Calculated properties

[HSE06] tetragonal MgTiPt6 in #123 (remark: without LO-TO splitting): top optical phonon = 293 cm⁻¹
[HSE06] MoFe3Si2 in P4/mmm, -0.8% uniaxial strain along [001] (remark: without LO-TO splitting): top optical phonon = 490 cm⁻¹